Computed values

When HfNi4Y (#216) is calculated with vdW-DF-C09, the volume is 13.9 Å³ per atom.

When a (110)-oriented surface of NaC (sodium carbide) (#142) (4.8 Å thick) is calculated with DFT-PBEsol, the electron affinity is 0.83 eV.